DFT results

## Rb2Mg5As4 (Cmcm), O on As's site, site 8f at 0 0.27 0.1, in the growth that favours it most
r2SCAN+rVV10 with HSE06 band edges results
ΔEf(q = +1) with the Fermi energy at the VBM: 1.26 eV
ΔEf(q = 0) with the Fermi energy at the VBM: 2.72 eV
ΔEf(q = -1) with the Fermi energy at the VBM: 4.75 eV